formula; space group; system; method; remark; surface energy [J m-2]
MgZr; P4/nmm; (100) surface, 9.2 Å film; hybrid DFT (HSE06); doubtful: it includes the strain energy of another functional's geometry; 1.5
tetragonal Hf3Si(100); I4/mmm; 8.2 Å film; PET-OMAD-S (machine-learned potential); -; 1.6
orthorhombic CaGa2Sn(100); Pnma; 10.7 Å film; AM05; doubtful: it includes the strain energy of another functional's geometry; 0.6
tetragonal ordered YGa0.2Al0.8(110); P4/mmm; 10.1 Å film; HISS; doubtful: it includes the strain energy of another functional's geometry; 1.1
NaAcPo2; R-3m; (11-20) surface, 7.2 Å film; PET-MAD-S 1.6 (machine-learned potential); -; 0.6
tetragonal VGa3(100); I4/mmm; 9.2 Å film; WC; doubtful: it includes the strain energy of another functional's geometry; 1.6
Pd2Au2Bi; P4/mbm; (100) surface, 3.6 Å film; DFT-PBEsol; -; 1.3
monoclinic Sr4Mg3Zn2(110); C2/m; 17.0 Å film; PET-OMat-S (machine-learned potential); -; 0.5